Simulation summary

r2SCAN ΔSCF on r2SCAN+rVV10 geometries run on clean NiSi(010) (Pnma setting, b the shortest axis), C atom (bonded to O and S, and to Si of the surface) of intact adsorbed COS, surface concentration Γ = 0.89 nm⁻² (remark: not checked against measurements; the thin slab distorts; the surface is metastable, as it has a lower form) finished: C 1s BE shift (adsorbate-free surface WF added, ref. C bound to O and S in COS gas) = -5.82 eV, initial-state part of the C 1s shift (relative to C bonded to O and S in gaseous COS, after adding the adsorbate-free surface's work function) = -0.43 eV, final-state (screening) part of the C 1s shift (relative to C bonded to O and S in gaseous COS, after adding the adsorbate-free surface's work function) = -5.39 eV
HSE06 ΔSCF on r2SCAN+rVV10 geometries run on dried amorphous SiO2 substrate with exposed, strained silicon sites and 1.4 × 10¹⁴ free OH groups per cm², C atom (bonded to N and 2 C; C-N 1.38 Å, C-C 1.40 Å) of intact adsorbed benzotriazole, surface concentration Γ = 0.69 nm⁻² (remark: not checked against measurements; one small patch, and a learned potential made the glass; the surface is metastable, as it has a lower form) finished: core-level C 1s binding-energy shift (relative to C bonded to N and 2 C in gaseous benzotriazole, 1.38, 1.40 and 1.41 Å from its heavy neighbours) = 1.57 eV
r2SCAN ΔSCF on r2SCAN+rVV10 geometries run on bare Ir(111), C atom (in C3H9Si; bonded to 3 H and Si; one of 3 alike) of the adsorbed product of the step SiHMe3 → SiMe3* + H*, coverage 0.98 per nm² (remark: not checked against measurements; the product may have lower forms) finished: core-level C 1s binding-energy shift (relative to C bonded to 3 H and Si in gaseous SiHMe3, after adding the adsorbate-free surface's work function) = -1.50 eV, initial-state part of the C 1s shift (relative to C bonded to 3 H and Si in gaseous SiHMe3, after adding the adsorbate-free surface's work function) = 0.63 eV, final-state (screening) part of the C 1s shift (relative to C bonded to 3 H and Si in gaseous SiHMe3, after adding the adsorbate-free surface's work function) = -2.13 eV
r2SCAN ΔSCF on r2SCAN+rVV10 geometries run on bare monoclinic HfO2(-111), C atom (bonded to 3 H and O) of intact adsorbed MeOH, coverage 0.76 per nm² (remark: not checked against measurements) finished: C 1s binding energy shift relative to C bonded to 3 H and O in gas-phase methanol = -0.68 eV, initial-state part of the C 1s shift (relative to C bonded to 3 H and O in gaseous MeOH) = 0.84 eV, final-state (screening) part of the C 1s shift (relative to C bonded to 3 H and O in gaseous MeOH) = -1.52 eV
r2SCAN ΔSCF on r2SCAN+rVV10 geometries run on clean Mo(110), C atom (bonded to H, C and S, and to 2 Mo of the surface) of intact adsorbed thiophene, surface concentration Γ = 0.89 nm⁻² (remark: not checked against measurements; at best metastable, as a reacted form is lower) finished: core-level C 1s binding-energy shift (relative to C bonded to H, C and S in gaseous thiophene, after adding the adsorbate-free surface's work function) = -1.25 eV, initial-state part of the C 1s shift (relative to C bonded to H, C and S in gaseous thiophene, after adding the adsorbate-free surface's work function) = 1.80 eV, final-state (screening) part of the C 1s shift (relative to C bonded to H, C and S in gaseous thiophene, after adding the adsorbate-free surface's work function) = -3.05 eV
PBEsol ΔSCF on r2SCAN+rVV10 geometries run on β-Si3N4 (0001) facet functionalized with NH2 at 6.0/nm² and NH at 6.0/nm², C atom (in C9H24HfN3; bonded to 2 H, N and C; one of 3 alike) of the adsorbed product of the step N-H* + Hf(NEtMe)4 → N-Hf(NEtMe)3* + HNEtMe, surface concentration Γ = 0.67 nm⁻² (remark: not checked against measurements; the product may have lower forms) finished: E_B(C 1s) − E_B(C 1s of C bonded to 2 H, N and C in gas-phase Hf(NEtMe)4) = -1.38 eV
HSE06 ΔSCF on r2SCAN+rVV10 geometries run on surface-hydroxylated anatase TiO2(001) (4.7 OH_t/nm²), C atom (in C6H18N3Ti; bonded to 3 H and N; one of 6 alike) of the adsorbed product of the step O-H* + Ti(NMe2)4 → O-Ti(NMe2)3* + HNMe2, surface concentration Γ = 0.78 nm⁻² (remark: not checked against measurements; the real surface's full reconstruction is left out; the product may have lower forms) finished: C 1s core-level shift (CLS) referenced to C bonded to 3 H and N in a free Ti(NMe2)4 molecule = -0.24 eV
RPBE ΔSCF on r2SCAN+rVV10 geometries run on bare Cu(111), C atom (in CH3Cl2Si; bonded to 3 H and Si) of reacted SiMeCl3 (split into CH3Cl2Si (on Cu) and Cl (on Cu)), coverage 1.14 per nm² (remark: not checked against measurements; other products may be lower) finished: core-level C 1s binding-energy shift (relative to C bonded to 3 H and Si in gaseous SiMeCl3, after adding the adsorbate-free surface's work function) = -2.33 eV
r2SCAN ΔSCF on r2SCAN+rVV10 geometries run on clean Ru(0001), C atom (in C5H4; bonded to 2 C, and to 3 Ru of the surface) of the adsorbed product of the step C5H5* → C5H4* + H* (earlier: Cp is adsorbed alone), surface concentration Γ = 0.99 nm⁻² (remark: not checked against measurements; the product may have lower forms) finished: core-level C 1s binding-energy shift (relative to C bonded to H and 2 C in gaseous CpH, 1.35 and 1.46 Å from its heavy neighbours, after adding the adsorbate-free surface's work function) = -1.54 eV, initial-state part of the C 1s shift (relative to C bonded to H and 2 C in gaseous CpH, 1.35 and 1.46 Å from its heavy neighbours, after adding the adsorbate-free surface's work function) = 2.16 eV, final-state (screening) part of the C 1s shift (relative to C bonded to H and 2 C in gaseous CpH, 1.35 and 1.46 Å from its heavy neighbours, after adding the adsorbate-free surface's work function) = -3.70 eV
PBEsol ΔSCF on r2SCAN+rVV10 geometries run on hydroxylated α-Al2O3(0001) (15.3 bridging OH/nm²), C atom (in C9H24HfN3; bonded to 2 H, N and C; one of 3 alike) of the adsorbed product of the step O-H* + Hf(NEtMe)4 → O-Hf(NEtMe)3* + HNEtMe, surface concentration Γ = 0.73 nm⁻² (remark: not checked against measurements; the product may have lower forms) finished: E_B(C 1s) − E_B(C 1s of C bonded to 2 H, N and C in gas-phase Hf(NEtMe)4) = -1.54 eV
HSE06 ΔSCF on r2SCAN+rVV10 geometries run on hydroxylated wz-ZnO(0001) (5.6 μ-OH nm⁻²), C atom (in CH3; bonded to 3 H, and to Zn of the surface) of reacted InMe3 (split into C2H6In (on O) and CH3 (on Zn)), surface concentration Γ = 0.92 nm⁻² (remark: not checked against measurements; the slab has an unscreened polarization field; other products may be lower) finished: ΔBE(C 1s) vs. C bonded to 3 H and In in InMe3(g) = -3.32 eV
HSE06 ΔSCF run on 4H-SiC/SiO2 heterostructure formed on the polar faces (model no. 4), C atom (bonded to 1 C at 1.53 Å and 3 Si at 1.92 to 2.03 Å; 0.8 Å from the defect's centre; 1.3 Å into the 4H-SiC from the interface at the Si face (0001) of 4H-SiC) at a regular C-C bond (charge +2; 1.2 Å into the 4H-SiC from the interface at the Si face (0001) of 4H-SiC) in a stack (remark: atoms' shifts narrowly missed their lab check; one small model of the interface; a bond of the stack has broken) finished: C 1s BE shift (reference: mean peak position inside defect-free 4H-SiC) = 2.29 eV